{"formula": "MnAl₂SeS₃", "sg": "P1", "xc": "r²SCAN", "mean local plus induced spin moment per Mn atom [μB]": 5}
{"formula": "Eu2(CN2)Br2", "sg": "C2/m", "xc": "r2SCAN+U", "mean local plus induced spin moment per Eu atom [μB]": 6.99}
{"formula": "manganese(II) telluride", "sg": "Pnma", "xc": "r²SCAN", "mean local plus induced spin moment per Mn atom [μB]": 4.75}
{"formula": "Sc₂CrCo₃", "sg": "P6₃/mmc", "xc": "r²SCAN", "mean local plus induced spin moment per Cr atom [μB]": 2.82, "mean local plus induced spin moment per Co atom [μB]": 1.12}